Simulation summary

formula, space group, system, method, remark, surface energy σ [J m-2]
magnesium aluminum sulfide MgAl2S4, "Fd-3m, No. 227", (310) face, r2SCAN meta-GGA, -, 0.69
intermetallic In6Sn, "R-3, No. 148", (11-20) face, r2SCAN meta-GGA, -, 0.34
Zr8O3N, "P2/m, No. 10", (110) face, r2SCAN meta-GGA, -, 1.99
strontium gallium oxide SrGa2O4, "P2_1/c, No. 14", (110) face, r2SCAN meta-GGA, -, 1.15
yttrium gold silicide YAu6Si2, "P4/mmm, No. 123", (001) face, r2SCAN meta-GGA, -, 1.03
Ag2CuAsSe4, "I-4, No. 82", (114) face, r2SCAN meta-GGA, -, 0.32
pyrochlore Ca2Nb2O7, -, (211) face, r2SCAN meta-GGA, -, 1.74
calcium zinc selenide CaZn4Se5, "P3m1, No. 156", (11-21) face, r2SCAN meta-GGA, -, 0.32
intermetallic Ta2Ga, "I4/mcm, No. 140", (321) face, r2SCAN meta-GGA, -, 2.77
n = 2 Ruddlesden–Popper Sr3Ti2O7, -, (110) face, r²SCAN+rVV10, -, 1.29
CdZnTeSe, "R3m, No. 160", (01-15) face, r²SCAN+rVV10, may be polar, 0.61
sodium palladium selenide Na2PdSe2, "Cmc2_1, No. 36", (010) face, r²SCAN+rVV10, -, 0.62
Y2Zr3Si4, P41212, (101) surface, r2SCAN meta-GGA, -, 1.71
barium lanthanum oxide BaLaO, "P4/nmm, No. 129", (001) face, r²SCAN+rVV10, -, 0.47
magnesium tungsten oxide Mg3WO6, "R-3, No. 148", (11-20) face, r2SCAN meta-GGA, -, 1.13
zirconium iron germanide Zr2Fe3Ge, "P6_3/mmc, No. 194", (10-12) face, r2SCAN meta-GGA, -, 2.22
intermetallic NiIr3, "I4/mmm, No. 139", (213) face, r2SCAN meta-GGA, -, 2.71
Ag2HgGeSe3S, "Cm, No. 8", (11-1) face, r2SCAN meta-GGA, perhaps lowered by a distortion, 0.28
intermetallic SmFe4Al8, "I4/mmm, No. 139", (101) face, r2SCAN meta-GGA, -, 1.80
CeOs2Si2, I4/mmm, (105) surface, DFT (PBEsol), -, 2.03
intermetallic Ni4Sn, "Imma, No. 74", (011) face, r2SCAN meta-GGA, -, 1.69
platinum zinc germanide PtZnGe, "F-43m, No. 216", (211) face, r2SCAN meta-GGA, -, 1.14
scandium zirconium nitride Sc3ZrN4, "Cmmm, No. 65", (201) face, r2SCAN meta-GGA, -, 1.44
Ti3Ni4Al2, P-3m1, "(11-20) surface, no spin", r2SCAN meta-GGA, -, 2.05